First-principles data

AlAuYb [Pnma, #62]
functional: r2SCAN
volume per atom: 21 Å^3/atom

Cu2CaS2 [I4_1/amd, #141]
functional: r2SCAN
average electron effective mass: 0.34 m₀